amorphous Si37S63; r2SCAN with HSE06's shift (remark: a learned potential made the glass; this method failed a lab check: Tauc gap, between like materials); calculated Tauc gap: 3.18 eV
amorphous Si oxynitride with 45% N; r2SCAN with HSE06's shift (remark: a learned potential made the glass); calculated Tauc gap: 4.97 eV; refractive index at 633 nm: 1.708
amorphous antimony-tellurium-selenium (40 at.% Sb, 10 at.% Te and 50 at.% Se); r2SCAN with HSE06's shift (remark: a learned potential made the glass; this method failed a lab check: Tauc gap, between like materials); calculated Tauc gap: 1.25 eV
a-Nb$_{0.5}$Zr$_{0.45}$Hf$_{0.05}$O$_x$; r2SCAN with HSE06's shift (remark: a learned potential made the glass); calculated Tauc gap: 4.36 eV; refractive index at 633 nm: 2.222